formula & symmetry & case & functional & remark & result \\
\hline
gas-phase dissociative ionization e⁻ + SeCl(NMe2) → Se(NMe2)⁺ + Cl + 2 e⁻ & - & - & ωB97M-V//ωB97X-D3(BJ) & not checked against measurements & 0 K thermochemical limit for the reaction 10.31 eV \\
isolated slab with 6 metal-atom layers built from bulk ferroelectric Pca21 HfO2 in the (001) orientation & - & polar axis: c, biaxial strain: +3%, adsorbates: none, face labels: by as-cut polarization & r2SCAN+rVV10 & not checked against measurements; the film left that phase as it relaxed, and what it became depends on the search; the k-mesh can miss a band edge & ionization energy at the positive polar face 7.61 eV; ionization potential (IP) of the negative polar face 7.61 eV; EA (positive polar face) 3.46 eV; E_vac − E_CBM at the negative polar face 3.47 eV; calculated VBM–CBM gap (counting any surface states) 4.15 eV \\
amorphous InGaZnO4 & - & O atom (bonded to 2 In and 1 Ga at 1.85 to 2.13 Å), defect-free quenched configuration #5 & LAK on r2SCAN geometries & such values missed their lab check; a learned potential made the glass & ¹⁷O quadrupolar coupling constant C_Q 4.76 MHz \\
α-cristobalite SiO2(101) surface with 4.9 single silanol groups per nm² & - & band of the O-H stretch of OH bonded to Hf (the higher in wavenumber of 2 such; one mode per cell) at the reacting site after the step Hf-O-H* + SiCl4 → Hf-O-SiCl3* + HCl (earlier: HfCl4 binds at O-H and loses Cl as HCl, then H2O replaces the grafted group's Cl with OH, releasing HCl (three times)), supercell cross-section 1.6 nm² & PBEsol & not checked against measurements; a dipole slope is far from the other methods'; the product may have lower forms; rough, from few k-points & sum of the two in-plane components of the infrared intensity per cell 170 km/mol \\
loss of CF3 from Se(CF3)Cl to give SeCl in the gas phase & - & - & r2SCAN-D4//ωB97X-D3(BJ) & not checked against measurements & bond cleavage energy at 0 K 2.37 eV \\
gas-phase reaction MoOCl4 + SiF(OH)(OSiH3)2 → Mo(OSiF(OSiH3)2)(OH)Cl4 & - & second reactant: a molecular model of a silanol beside a fluoride; surface modeled: silica & PBE0-D3(BJ)//ωB97X-D3(BJ) & not checked against measurements & molar reaction enthalpy ΔrH at T = 298 K 33.7 kJ mol⁻¹ \\
acetylacetone (enol) adsorbed on bare Co(0001) & - & coverage 1.19 per nm², intact & r2SCAN+rVV10 & - & Q_Bader(adsorbate), net -0.76 e; adsorbate-induced work function change -1.09 eV; size of the Hirshfeld-partitioned spin moment on the adsorbed species 0.31 Bohr magnetons \\
gas-phase dissociative electron attachment e⁻ + Zn(NHtBu)2 → Zn(NHtBu) + NHtBu⁻ & - & - & r2SCAN-D4//ωB97X-D3(BJ) & not checked against measurements & 0 K thermochemical limit for the reaction 2.56 eV \\
Ir interstitial in a-WN & - & inserted into the largest voids, then relaxed, average over sites & RPBE on r2SCAN geometries & not checked against measurements; a learned potential made the glass; the glass settled further at some sites & formation energy in the Ir-rich limit (bulk Ir reference) 1.06 eV \\
rutile TiO2 supercell (16 formula units) containing 1 oxygen vacancy and 2 Al substituting for Ti & - & lowest arrangement found, (101) film strained 50% of the way to the lattice of RuO2, space group P1, the ideal rutile cell's axes, single domain at 0 K and fixed strain & r2SCAN+rVV10 with PBEsol's Born charges and ε∞ & this method missed its lab check; the rutile cell can't hold a distortion that may lower it; for one orientation of the dopants; the cell is polar, so this may be a frozen ferroelectric's response; r2SCAN+rVV10 missed a lab check of how strain shifts anatase's soft mode; undoped rutile TiO2 comes out much too soft & out-of-plane ΔP at 1 MV/cm (softer polarity) 16.71 μC cm⁻²; energy-storage density W at 1 MV/cm normal to the film in the softer sense 6.34 J/cm³ \\
third transition state in the aqueous cleavage of the Si-O bond of Si(OH)2-O in the ring Si(OH)2O(Si(OH)2O) (a cluster model of strained SiO2) by water & - & 3 further explicit waters, in pure water, associative path; at this point: Si-O breaks and H transfer & B3LYP-D4/C-PCM & - & silicon–oxygen separation along the bond to the leaving group 1.973 Å; absolute value of the imaginary frequency 136 cm^-1 \\
Al3Ni & Pnma & 0.2 at.% excess Ni & RPBE + dilute-defect thermodynamics & the same calculation in r2SCAN missed its lab check on diffusion in compounds; a lower path may exist & apparent activation energy for a-axis diffusion by the Ni vacancy mechanism at 300 °C, vacancy formation plus migration 4.08 eV; Ea = E_f + Em for diffusion along [100] mediated by Al antisite-vacancy pairs at 300 °C, effective value 6.62 eV; Ea = E_f + Em for diffusion along [100] mediated by Ni antisite-vacancy pairs at 300 °C, effective value 1.88 eV \\
gas-phase dissociative ionization e⁻ + SiCpF3 → SiF3⁺ + Cp + 2 e⁻ & - & - & ωB97M-V//ωB97X-D3(BJ) & not checked against measurements & 0 K thermochemical limit for the reaction 12.54 eV \\
cubic copper & Fm-3m & substitutional-interstitial Al-C pair (Al on the Cu site), 3.20 Å pair in a 108-site cell, 3 host atoms common to both first shells, C–Cu coordination number 6 & r2SCAN & - & shortest carbon-copper distance 1.90 Å \\
(2×1)-reconstructed Si(100) surface with each dimer atom capped by a single H & - & band of the rock of CH2 bonded to C and N (mixed with the rock of CH3 bonded to C; one mode per cell) at the reacting site after the step Si-H* + Hf(NEtMe)4 → Si-NEtMe* + HfH(NEtMe)3, supercell cross-section 1.2 nm² & r2SCAN+rVV10 & the product may have lower forms & harmonic vibrational frequency 793 cm^-1; harmonic wavenumber with deuterium substituted for hydrogen 584 cm^-1 \\
formation of CuOCl and N2 from CuCl and N2O by gas-phase O-atom transfer & - & - & PBE0-D3(BJ)//ωB97X-D3(BJ) & the same calculation in ωB97M-V missed its lab check on activation energies & relative enthalpy of the triplet transition state for step 1 of 2 at 298 K (separated reactants = 0) 147.7 kJ mol⁻¹ \\